Simulation summary

monoclinic HfO₂, Mo incorporated on the Hf sublattice (Mo_{Hf}), 0 charge state, S = 1, near-C1 symmetry / PBEsol on HSE06 geometries / net spin on all the Hf atoms 0.07 electrons / net spin on all the Mo atoms 1.52 electrons / net spin on all the O atoms 0.41 electrons